## MgInAlO4 (R3m), at 6 GPa
DFT (PBE) results
calculated min. direct gap: 3.144 eV

## ordered In0.25Ga0.375Al0.375N (Pm)
r2SCAN meta-GGA results
min. Al–1NN distance: 1.870 angstrom
longest Al–X distance (X = first-shell neighbor): 1.942 angstrom

## LaNiSi (I41md), -1.5% biaxial strain in the (001) plane
DFT (PBEsol) results
mean density of states in a window of roughly ±0.2 eV centred on E_F: 0.737 states/eV per atom
strain energy per atom: 4.462 meV/atom
average in-plane stress (σ_xx + σ_yy)/2 (tensile > 0): -2.344 GPa

## Rb2PdCl6 (rubidium hexachloropalladate) (Fm-3m), on the lattice of Cs2PdCl6
HSE06@PBE results
calculated E_gap: 2.68 eV

## Sr2InTaO6 (C2/m), +1% biaxial strain in the (100) plane
DFT (PBE) results
strain energy per atom: 2.271 meV/atom
average in-plane stress (σ_xx + σ_yy)/2 (tensile > 0): 2.736 GPa

## NiAs-type chromium antimonide, at 15 GPa
DFT (PBE) results
mean density of states in a window of roughly ±0.2 eV centred on E_F: 0.539 states/eV per atom
spin polarization near E_F: 23.16 %
highest spin magnetic moment among all atomic sites: 2.942 μ_B
measured: CrSb (hexagonal, P63/mmc) at ambient pressure: ordered moment = 2.7 μB (for Cr, neutron diffraction)

## rock-salt ZrN (Fm-3m)
MS2 results
mean density of states in a window of roughly ±0.2 eV centred on E_F: 0.327 states/eV per atom
average electron speed at the Fermi level: 10.32 10⁵ m/s

## Hf3Ta2S2Se8 (Cm)
PBE+D3(BJ) results
E_f: -1.17 eV/atom

## MgZnO2 (P3m1), +1.5% biaxial strain in the (0001) plane
DFT-LDA results
remark: without LO-TO splitting
maximum zone-center phonon frequency (no LO-TO splitting): 543 cm-1

## Cd4S3Te (P3m1)
r2SCAN meta-GGA results
bulk modulus B_0: 55 GPa

## Fe3C2 (I4/mmm)
DFT (PBE) results
lattice parameter a: 2.814 angstrom
unit cell dimension c: 11.61 angstrom
ρ_calc: 6.920 g/cm^3
mean NN distance: 1.891 angstrom
min. Fe–1NN distance: 1.867 angstrom
longest Fe–X distance (X = first-shell neighbor): 1.995 angstrom

## WSeTe (P-6m2), -1% biaxial strain in the (0001) plane
rev-vdW-DF2 results
lattice parameter a: 3.381 angstrom
unit cell dimension c: 13.68 angstrom
ρ_calc: 9.574 g/cm^3
mean NN distance: 2.638 angstrom
min. Se–1NN distance: 2.562 angstrom
longest Se–X distance (X = first-shell neighbor): 2.562 angstrom

## TaNbV3Mn (R3m)
DFT (PBE) results
E_f: -0.20 eV/atom

## MoCo2Ni (Pmm2)
DFT (PBE) results
mean density of states in a window of roughly ±0.2 eV centred on E_F: 1.184 states/eV per atom
average electron speed at the Fermi level: 2.432 10⁵ m/s
spin polarization near E_F: -20.95 %

## ordered Ga0.5Al1.5O3 (R3), +1.8% shear strain between [11-20] and [0001]
DFT (PBE) results
remark: doubtful
harmonic mean of the directional hole effective masses: 1.757 m₀

## ordered Ta0.5Nb0.5N (P-3m1)
DFT (PBE) results
mean atomic volume: 10.9 Å³ per atom